{"formula": "Zn2InAl3O8", "sg": "Cm", "case": "Au substituting for Zn (site 2 of 2), 1 in 4", "xc": "PW91+U", "total spin moment m_s of the cell [μ_B]": 1, "maximum atom-resolved spin moment [μ_B]": 0.353}
{"formula": "rhombohedral Al2GaO6Sc", "sg": "R3", "case": "point defect V_Al^{×} (site 2 of 2), 40-atom cell", "xc": "PBE", "total spin moment m_s of the cell [μ_B]": 3, "maximum atom-resolved spin moment [μ_B]": 0.422}
{"formula": "stolzite (O4PbW)", "case": "point defect N_O, 1 in 16", "xc": "PBEsol", "remark": "doubtful", "total spin moment m_s of the cell [μ_B]": 0.449, "maximum atom-resolved spin moment [μ_B]": 0.118}
{"formula": "GaInS2", "case": "point defect V_In^{×} in a sheet, 36-atom cell", "xc": "PBEsol", "total spin moment m_s of the cell [μ_B]": 1, "maximum atom-resolved spin moment [μ_B]": 0.201}
{"formula": "rhombohedral AgCl5Li4", "sg": "R-3m", "case": "point defect Hg_Li (site 2 of 2), 1 in 12", "xc": "revPBE", "remark": "doubtful", "total spin moment m_s of the cell [μ_B]": 0.005, "maximum atom-resolved spin moment [μ_B]": 0.002}
{"formula": "2H-Se2W", "case": "point defect Bi_W, 1 in 8", "xc": "HSE06", "remark": "doubtful", "total spin moment m_s of the cell [μ_B]": 1}
{"formula": "tetragonal GeN8Si5", "sg": "I-4", "case": "point defect V_N^{×} (next to 3 Si), 28-atom cell", "xc": "r²SCAN", "total spin moment m_s of the cell [μ_B]": 1, "maximum atom-resolved spin moment [μ_B]": 0.217}
{"formula": "w-AlN", "case": "point defect V_Al^{×}, 36-atom cell", "xc": "PBE0@PBE", "remark": "doubtful", "total spin moment m_s of the cell [μ_B]": 3}
{"formula": "rhombohedral Al5P3Sb2", "sg": "R3m", "case": "point defect Al_Sb^{×} (site 2 of 2), 40-atom cell", "xc": "PBE", "remark": "doubtful", "total spin moment m_s of the cell [μ_B]": 0.141, "maximum atom-resolved spin moment [μ_B]": 0.015}
{"formula": "tetragonal BN", "sg": "I-4m2", "case": "point defect C_N, under -2% of biaxial strain in the (001) plane, 1 in 16", "xc": "PBE0", "remark": "doubtful", "total spin moment m_s of the cell [μ_B]": 0.000, "maximum atom-resolved spin moment [μ_B]": 0.000}
{"formula": "rutile-type O2Si", "case": "point defect V_Si^{×}, 24-atom cell", "xc": "mBJ", "total spin moment m_s of the cell [μ_B]": 4, "maximum atom-resolved spin moment [μ_B]": 0.546}
{"formula": "WMoSTe3", "sg": "P-3m1", "case": "neutral W vacancy, 36-atom cell", "xc": "LDA", "remark": "doubtful", "total spin moment m_s of the cell [μ_B]": 0.001}
{"formula": "rhombohedral CdNiO2", "sg": "R-3m", "case": "point defect V_Ni^{×}, 32-atom cell", "xc": "PBEsol", "remark": "doubtful: the moment doesn't fit the electron count, so bands are partly filled on this k-mesh", "total spin moment m_s of the cell [μ_B]": 2.653, "maximum atom-resolved spin moment [μ_B]": 1.425}
{"formula": "tetragonal Ba2HfO6Zr", "sg": "P4/mmm", "case": "point defect P_O (next to 2 Zr), 1 in 18", "xc": "RPBE", "total spin moment m_s of the cell [μ_B]": 1, "maximum atom-resolved spin moment [μ_B]": 0.668}
{"formula": "Ge7Si", "sg": "R3m", "case": "neutral Si vacancy, 32-atom cell", "xc": "LDA", "total spin moment m_s of the cell [μ_B]": 0.001, "maximum atom-resolved spin moment [μ_B]": 0.000}
{"formula": "trigonal AsGa3P2", "sg": "P3m1", "case": "point defect Fe_Ga (next to 4 P), 1 in 12", "xc": "MS2", "total spin moment m_s of the cell [μ_B]": 1, "maximum atom-resolved spin moment [μ_B]": 1.077}
{"formula": "InAlSb2", "sg": "P-4m2", "case": "neutral In vacancy, 32-atom cell", "xc": "PBEsol", "remark": "doubtful", "total spin moment m_s of the cell [μ_B]": 0.353, "maximum atom-resolved spin moment [μ_B]": 0.022}
{"formula": "ZnGeCl6", "case": "neutral Zn vacancy in a sheet, 32-atom cell", "xc": "PBE", "total spin moment m_s of the cell [μ_B]": 2, "maximum atom-resolved spin moment [μ_B]": 0.114}
{"formula": "monoclinic AlAs2In4P3", "sg": "Cm", "case": "point defect V_P^{×} (next to 1 Al and 3 In), 30-atom cell", "xc": "r²SCAN", "remark": "doubtful", "total spin moment m_s of the cell [μ_B]": 0.333, "maximum atom-resolved spin moment [μ_B]": 0.028}
{"formula": "Li2TaNbO6", "sg": "R3", "case": "Pd substituting for Li (site 2 of 2), 1 in 8", "xc": "LAK", "total spin moment m_s of the cell [μ_B]": 1, "maximum atom-resolved spin moment [μ_B]": 0.789}
{"formula": "4H-CSi", "sg": "P63mc", "case": "point defect V_C^{×} (site 1 of 2), 72-atom cell", "xc": "r²SCAN", "total spin moment m_s of the cell [μ_B]": 2, "maximum atom-resolved spin moment [μ_B]": 0.110}
{"formula": "ferroelectric LiNbO3", "sg": "R3c", "case": "neutral Nb vacancy, 40-atom cell", "xc": "LDA", "total spin moment m_s of the cell [μ_B]": 5, "maximum atom-resolved spin moment [μ_B]": 0.811}
{"formula": "tetragonal In2MnO4", "sg": "I41/amd", "case": "point defect Br_O, 1 in 16", "xc": "r2SCAN+rVV10", "remark": "doubtful", "total spin moment m_s of the cell [μ_B]": 0.042, "maximum atom-resolved spin moment [μ_B]": 4.136}
{"formula": "monoclinic Mn5O8", "sg": "C2/m", "case": "point defect V_O^{×} (site 2 of 3), 26-atom cell", "xc": "optB88-vdW", "total spin moment m_s of the cell [μ_B]": 0.000, "maximum atom-resolved spin moment [μ_B]": 4.159}
{"formula": "monoclinic GeO7SiY2", "sg": "Cm", "case": "point defect V_Si^{×}, 55-atom cell", "xc": "PBEsol", "total spin moment m_s of the cell [μ_B]": 4, "maximum atom-resolved spin moment [μ_B]": 1.072}
{"formula": "Sc7AlN8", "sg": "Cmmm", "case": "neutral Sc vacancy (site 2 of 3), 32-atom cell", "xc": "LDA", "remark": "doubtful", "total spin moment m_s of the cell [μ_B]": 0.452, "maximum atom-resolved spin moment [μ_B]": 0.040}
{"formula": "monoclinic HfS8Ti2Zr", "sg": "Pm", "case": "point defect Ta_Ti (site 1 of 2), 1 in 4", "xc": "HSE06", "remark": "doubtful", "total spin moment m_s of the cell [μ_B]": 0.500, "maximum atom-resolved spin moment [μ_B]": 0.463}
{"formula": "trigonal Al3Ga2InN6", "sg": "P3m1", "case": "point defect Ge_Al (site 2 of 3), 1 in 9", "xc": "PBE", "remark": "doubtful", "total spin moment m_s of the cell [μ_B]": 0.123, "maximum atom-resolved spin moment [μ_B]": 0.008}
{"formula": "K2PdCl4", "sg": "P4/mmm", "case": "Ba substituting for K, under +0.75% of biaxial strain in the (001) plane, 1 in 8", "xc": "PBEsol", "remark": "doubtful: the moment doesn't fit the electron count, so bands are partly filled on this k-mesh", "total spin moment m_s of the cell [μ_B]": 0.510, "maximum atom-resolved spin moment [μ_B]": 0.071}
{"formula": "monoclinic GeO8SiSn2", "sg": "C2", "case": "point defect Al_Sn, 1 in 4", "xc": "r²SCAN", "total spin moment m_s of the cell [μ_B]": 1, "maximum atom-resolved spin moment [μ_B]": 0.195}
{"formula": "hexagonal AgCoO2", "sg": "P63/mmc", "case": "point defect Zn_Co, 8.33% Zn", "xc": "PBE", "remark": "doubtful", "total spin moment m_s of the cell [μ_B]": 1, "maximum atom-resolved spin moment [μ_B]": 0.322}
{"formula": "rhombohedral GeO8Si3", "sg": "R-3", "case": "point defect Sb_Si, 1 in 6", "xc": "AM05", "remark": "doubtful: the moment doesn't fit the electron count, so bands are partly filled on this k-mesh", "total spin moment m_s of the cell [μ_B]": 0.759, "maximum atom-resolved spin moment [μ_B]": 0.228}